Crystal & Symmetry & Theory & Second-order elastic constant C44 [GPa] & Poisson's ratio (Voigt–Reuss–Hill average) & Polycrystalline P-wave velocity [km/s] & Speed of sound (shear waves, polycrystal) [km/s] & Θ_D (elastic) [K] \\
\hline
Ag2Cr2TiSe6 & No. 162 & MACE-MPA-0 (machine-learned potential) & 3.33 & 0.419 & 3.424 & 1.281 & 155.8 \\